r2SCAN+rVV10 with HSE06 band edges run on KCuS in Pnma, interstitial S, in the growth that favours it most (remark: further charges may be stable) finished: formation energy with Fermi level at valence band top (charge 0) = 1.63 eV, formation energy with Fermi level at valence band top (charge -1) = 3.08 eV, formation energy with Fermi level at valence band top (charge -2) = 5.59 eV